DFT results

Formula & Symmetry & Case & Functional & Result \\
\hline
Ir$_{3}$Cu & Cmmm & -1.2% uniaxial strain along [100] & PBEsol & DOS within ~0.2 eV of E$_{F}$ 1.481 states/eV per atom; mean Fermi velocity ⟨v$_{F}$⟩ 3.311 10⁵ m/s; E$_{strain}$ 2.147 meV atom⁻¹; uniaxial stress (tension positive) -4.590 GPa \\
GaTi$_{3}$ & I4/mmm & - & r2SCAN & electron-phonon resistivity at 300 K 39 μΩ cm \\